In5AuSb6 (space group C222); PET-MAD-S 1.6 (machine-learned potential); E_form -0.13 eV atom⁻¹
Sc₃Ni₂Al (space group P4/mmm); DFT-PBEsol; E_form -0.49 eV atom⁻¹
Ba2Cd2As2O (space group I4/mmm); DFT-PBEsol; E_form -0.98 eV atom⁻¹
Gd₂MnIr₄As₃ (space group P4̄m2); DFT-HSE06 (remark: doubtful: it includes the strain energy of another functional's geometry); E_form -0.85 eV atom⁻¹
Hf3Rh (space group Cmcm); mBEEF; E_form -0.44 eV atom⁻¹
CsNaHgBi (space group R3m); BEEF-vdW; E_form -0.24 eV atom⁻¹
SrAg₆Sn₂ (space group P4/mmm); DFT-PBEsol; E_form -0.18 eV atom⁻¹
Hf₄IrZn₃ (space group Pmmm); DFT (LDA) (remark: doubtful: it includes the strain energy of another functional's geometry); E_form -0.41 eV atom⁻¹
K3Ba6SbP2O3 (space group C2/m); DFT (LDA) (remark: doubtful: it includes the strain energy of another functional's geometry); E_form -1.69 eV atom⁻¹
CdV2O6 (space group P-31m); DFT-r2SCAN; E_form -2.26 eV atom⁻¹
Au₂ZnSiS₄ (space group Pc); PET-MAD-S 1.6 (machine-learned potential); E_form -0.52 eV atom⁻¹
lutetium polonide (space group R3̄m); DFT-r2SCAN; E_form -0.84 eV atom⁻¹
Ag₂HgSnS₂Se₂ (space group C2); DFT-r2SCAN; E_form -0.29 eV atom⁻¹
IrAuS₄ (space group P2/m); r2SCAN+D3(BJ)-ATM+SOC; E_form -0.42 eV atom⁻¹
Al₃Se₂S (space group C2/c); DFT-r2SCAN; E_form -0.46 eV atom⁻¹
ZrWSe₂Te₂ (space group P3̄m1); rev-vdW-DF2; E_form -0.48 eV atom⁻¹
Mo₄Ag (space group I4/m); DFT (LDA); E_form 0.34 eV atom⁻¹
Ta₅VRhNi (space group Pmm2); AM05 (remark: doubtful: it includes the strain energy of another functional's geometry); E_form -0.18 eV atom⁻¹
LaYSc₂O₆ (space group P4/mmm); DFT-r2SCAN; E_form -3.54 eV atom⁻¹
Sn₄GeTe₅ (space group I4); PET-OMAD-S (machine-learned potential); E_form -0.25 eV atom⁻¹
CdBe2S2Se (space group R3m); DFT-r2SCAN; E_form -0.85 eV atom⁻¹
Ba₂Y₂Ge₂O (space group I4/mmm); DFT-PBEsol; E_form -1.46 eV atom⁻¹
WCoNi₂Al₄ (space group P4/mmm); MS-B86bl; E_form -0.36 eV atom⁻¹
MnPt2Cd (space group P4/mmm); PET-OMat-S (machine-learned potential); E_form -0.37 eV atom⁻¹
Zr₆InSi (space group P6̄m2); DFT-HSE06 (remark: doubtful: it includes the strain energy of another functional's geometry); E_form -0.30 eV atom⁻¹
InGa₄PAs₄ (space group R3m); PBEsol+D3(BJ) (remark: doubtful: it includes the strain energy of another functional's geometry); E_form -0.24 eV atom⁻¹
CaLaIn4 (space group F-43m); mBEEF; E_form -0.52 eV atom⁻¹
SrPdAl₂ (space group P2₁/m); DFT-PBEsol (remark: doubtful: it relaxed to a cell whose proportions differ from the given one's by over 8%); E_form -0.63 eV atom⁻¹
MgLa2N (space group P63/mmc); DFT-PBEsol; E_form -0.72 eV atom⁻¹
ScSb₂ (space group P4/nmm); AM05 (remark: doubtful: it includes the strain energy of another functional's geometry); E_form -0.56 eV atom⁻¹
MgHf₂N (space group R3̄m), initial space group R3̄m; DFT-HSE06 (remark: doubtful: it includes the strain energy of another functional's geometry); E_form -0.94 eV atom⁻¹
Fe3CoPtNi7 (space group Pmmm); DFT-r2SCAN; E_form -0.15 eV atom⁻¹